Calculated properties

1. the reaction H2O* + O* → 2 OH* on Co/Si-terminated CoSi(100): rev-vdW-DF2 (remark: not checked against measurements) ΔE of reaction with adsorbates at infinite separation -0.58 eV
2. zincblende SiC, oxygen dopant on a carbon site, charge +2, no free-carrier scattering: r²SCAN + T-matrix and Boltzmann transport (remark: this method missed its lab check on dopants that give free carriers; the defect's scattering is probably a little low; may not be converged in the phonon mesh) defect concentration for a 10% reduction in lattice thermal conductivity at room temperature 8e+18 per cm³, defect concentration for a 50% reduction in lattice thermal conductivity at room temperature 1.7e+20 per cm³
3. isolated neutral As–Pb atom pair, lowest electronic state found, relative to the separate atoms: scalar-relativistic PBE0 (remark: not checked against measurements; lacks spin-orbit coupling, which matters here) V(r = 1.8 Å) 4.433 eV, V(r = 2 Å) -0.018 eV, V(r = 2.2 Å) -1.687 eV
4. Ca interstitial in amorphous SiBCN with an H content of 8%, charge 0, mean over cells' lowest sites: DD-PBE0 on r²SCAN geometries (remark: not checked against measurements; the glass is a bond-switching model; the guest binds to a flaw of the glass in some cells; the glass settled further in some cells) formation energy with μ_Ca set to the energy of an isolated Ca atom -5.13 eV
5. an O vacancy with added H near the interface of amorphous SiO2 on amorphous InGaZnO4 (model 2), 0.4 Å into the amorphous SiO2 from interface 1: HISS (remark: one site in one model; includes a wider rearrangement of the stack; the passivant doesn't stay bonded at the defect; an unsure charge correction; its depth differs with its charge; not checked against measurements) detachment energy of hydrogen as a free atom when the Fermi level lies at the valence band edge of amorphous InGaZnO4 6.73 eV, binding energy of H relative to a free H atom (positive if bound), Fermi level at midgap of amorphous InGaZnO4 4.95 eV
6. Nb in Im-3m, #229, free-standing (111) nanofilm (thickness 1.15 nm), 12 atomic layers, 300 K, current along [1-21]: PBEsol + non-self-consistent spin-orbit coupling on rescaled r²SCAN geometries (remark: not checked against measurements; functionals differ widely on its moments) ballistic conductance per unit width at E − E_F = -0.2 eV 12.1 G₀/nm, ballistic conductance per unit width at E − E_F = -0.1 eV 8.33 G₀/nm, ballistic conductance per unit width at E − E_F = +0.1 eV 7.69 G₀/nm, ballistic conductance per unit width at E − E_F = +0.2 eV 8.41 G₀/nm
7. the gas-phase dissociative ionization e⁻ + SbCl → Sb + Cl⁺ + 2 e⁻: ωB97M-V//ωB97X-D3(BJ) (remark: not checked against measurements) thermodynamic energy threshold E_thr at 0 K 16.14 eV
8. elementary step SiF3I* → SiF3* + I* on the Si-terminated (011) surface of IrSi (axes b < a < c): harmonic transition-state theory on RPBE//rev-vdW-DF2 log10 of the reverse reaction rate per site in s⁻¹ at unit coverages and 300 °C -6.9, base-10 logarithm of the reactive sticking coefficient at 300 °C -13.0
9. adsorbate-free W(110), reaction BCl3 → BCl2* + Cl* (dissociative adsorption), 1.13 nm² cell: r²SCAN+rVV10 (remark: not checked against measurements) E_ads of the unreacted molecule (negative = bound) -2.35 eV, ΔE_rxn from the separated reactants to the product -3.27 eV, reaction energy at the most stable site found, from separated reactants to product -3.43 eV
10. beta-Ga2O3, oxygen interstitial paired with an oxygen interstitial, charge +1, spin 1/2, about C1 symmetry, nucleus: O with 3 Ga at 1.84 to 1.94 Å, 2.69 Å from the atom with the most spin: r²SCAN on HSE06 geometries (remark: this charge is never the stable one) ¹⁷O NQCC 6.05 MHz, Voronoi spin population of the atom 0.018 electrons
11. (0001) face of ruthenium with 0.25 monolayer of atomic oxygen in a (2×2) superstructure on threefold hcp sites, reaction H2S → SH* + H* (dissociative adsorption), 1.01 nm² cell: transition-state theory on RPBE//r²SCAN+rVV10 (remark: r2SCAN+rVV10 missed its lab check on barriers) base-10 logarithm of the rate constant (s⁻¹) at 100 °C, with the adsorbed state as the initial state 8.1, base-10 logarithm of the rate constant (s⁻¹) at 200 °C, with the adsorbed state as the initial state 9.1, base-10 logarithm of the rate constant (s⁻¹) at 300 °C, with the adsorbed state as the initial state 9.8, base-10 logarithm of the rate constant (s⁻¹) at 400 °C, with the adsorbed state as the initial state 10.3
12. an adatom of Ga on free-standing monolayer GaSe: HSE06 hybrid DFT ground-state charge for electron chemical potential at midgap 1 e, q_max (stable charge states) 1 e, minimum stable charge state -1 e
13. amorphous In-Ga-Zn-O (In:Ga:Zn = 3:1:2), O atom (bonded to 1 In and 3 Zn at 1.95 to 2.39 Å), defect-free, quenched sample 1: HSE06 on r²SCAN geometries (remark: such values missed their lab check; a learned potential made the glass; the sign means little, as η is near 1) C_Q(¹⁷O) 3.14 MHz
14. monoclinic HfO2 in P21/c, #14, oxygen vacancies, threefold O site, neutral, 1e20 defects/cm³, averaged over directions: PBEsol (partly with r²SCAN force constants) + T-matrix and Boltzmann transport (remark: the same calculation in r2SCAN missed its lab check; the host's anharmonic force constants fit less well than usual; a lower structure may have been missed; this charge state may not be the stable one) k_L (T = 200 K) 17.7 W/mK, k_L (T = 400 K) 8.67 W/mK, k_L (T = 600 K) 5.95 W/mK
15. slab model of the orthorhombic Pbcn ZrO2 (100) surface (free-standing, 6 cation layers), indexed on a 5.0 × 5.6 × 5.2 Å cell, at +3% biaxial strain, bare: r²SCAN+rVV10 (remark: not checked against measurements; the Pbcn crystal isn't quite a minimum; the k-mesh can miss a band edge) ionisation energy (mean of both faces) 7.68 eV, electron affinity referenced to the mean vacuum level of the two surfaces 3.12 eV, theoretical bandgap energy (counting any surface states) 4.56 eV
16. amorphous In-Ga-Zn-O (In:Ga:Zn = 1:3:2), O atom (bonded to 2 Ga and 1 Zn at 1.82 to 1.92 Å), defect-free, quenched sample 5: r2SCAN meta-GGA (remark: such values missed their lab check; a learned potential made the glass) C_Q(¹⁷O) 4.66 MHz, EFG asymmetry parameter η 0.38